Simulation summary

Si-Si bond-breaking attack of OH⁻(aq) on the Si(SiH<sub>3</sub>)<sub>3</sub>-SiH<sub>3</sub> cluster model of silicon, 3 additional explicit water molecules, 1 M etchant, associative mechanism by ωB97M-V/SMD//B3LYP-D4 (remark: this method missed its lab check; no saddle was found, so a constrained structure stands in for it) -> electronic energy of transition state 2, where the silicon–silicon bond breaks, relative to infinitely separated reactants -28.9 kJ mol⁻¹